Calculated properties

Compound, Symmetry, System, Functional, Remark, Result
Y4CNO2, I4/mmm, "neutral N-on-C antisite (N_C), 32-atom cell", DFT (PBEsol), -, density of states N(E) averaged over approximately E_F ± 0.4 eV 0.214 states/eV per atom
Co3Pd, P4/mmm, -, DFT (PBEsol), -, density of states N(E) averaged over approximately E_F ± 0.4 eV 1.094 states/eV per atom; spin polarization near the Fermi level -65.43 %; maximum site-projected spin moment 1.791 Bohr magnetons
MgB2S4, I4/m, -, OFR2, doubtful: it includes the strain energy of another functional's geometry, ΔE_f -0.7 eV per atom
ordered Cd0.8Zn0.2Se0.2Te0.8, Cm, -, PET-MAD-S 1.6 (machine-learned potential), -, average volume per atom 32 Å^3/atom
hexagonal MoTe2, -, "Mn dopant on a Mo site (Mn_Mo), 1 in 8", r2SCAN+rVV10, -, "unit-cell parameter a 3.560 angstrom; unit cell dimension c 14.10 angstrom; doped-site bond distance d_avg, averaged over the 6 nearest neighbours 2.690 angstrom; ΔV/V (per-atom volumes) 0.530 %"
Pd8Zn2P, P4/mmm, "neutral P vacancy, 44-atom cell", r2SCAN+D3(BJ)-ATM, -, density of states N(E) averaged over approximately E_F ± 0.4 eV 0.699 states/eV per atom
ordered Sn0.2Ge0.8S0.6Te0.4(11-20) surface, R3m, 8.1 Å film, DFT (r2SCAN), -, VBM depth below vacuum 4.9 eV
Sr2AuGe3, Fmmm, "Zn dopant on a Ge site (Zn_Ge) (site 2 of 2), 1 in 12", PET-OMat-S (machine-learned potential), -, substitutional energy 0.2 eV
La2YPt4Ga3, C222, -, BEEF-vdW, -, density of states N(E) averaged over approximately E_F ± 0.4 eV 0.669 states/eV per atom
KRhSe2, R-3m, "Ba dopant on a K site (Ba_K), 25% Ba", DFT (r2SCAN), doubtful, ΔV/V (per-atom volumes) 0.832 %
Hf3MnN(110) surface, Cmcm, 9.3 Å film, hybrid DFT (HSE06), doubtful: this k-mesh is coarse for a metal, E_vac − E_F 3.3 eV
ordered Hf0.5Zr0.5PtPd2, P4/mmm, -, DFT (PBEsol), -, average volume per atom 16 Å^3/atom
ThCr2Si2-type LaCo2P2(101) surface, I4/mmm, 7.1 Å film, SevenNet-0 (machine-learned potential), -, γ_surf 1.0 J m⁻²
ScTi2VO6, R3, "neutral Sc vacancy, 40-atom cell", hybrid DFT (HSE06), -, total magnetic moment per cell 13 Bohr magnetons; maximum site-projected spin moment 2.492 Bohr magnetons
SrPtTeO6, P312, -, TM, doubtful: it includes the strain energy of another functional's geometry, ΔE_f -1.5 eV per atom
MnFe2Ga(010) surface, Immm, 8.0 Å film, HISS, doubtful, E_vac − E_F 4.4 eV
AuAl, Pnma, -, PBEsol+SOC, -, density of states N(E) averaged over approximately E_F ± 0.4 eV 0.242 states/eV per atom
BaIr4Si4, I4/m, "(001) surface, 4.1 Å film", DFT-LDA, -, E_vac − E_F 4.2 eV
TeSe2, C2, "two-dimensional (2D) nanosheet, 5 layers", HSE06+D3, -, calculated minimum vertical band gap 1.837 eV
Mg2Cd2STe3, Cm, "(010) surface, 11.1 Å film", DFT (PBEsol), -, VBM depth below vacuum 5.6 eV
Ta5Pd2, I4/mmm, -, DFT (r2SCAN), -, density of states N(E) averaged over approximately E_F ± 0.4 eV 0.812 states/eV per atom
ordered K0.5Na1.5O, Imma, -, DFT (r2SCAN), -, average electron effective mass 0.37 m_0
RhAuGa3, C2/m, -, DFT (r2SCAN), -, average volume per atom 17 Å^3/atom
CoPt3, -, "(111) film, about 11 Å thick, with Zn for the outermost Co", HSE03, -, calculated band gap 0.0 eV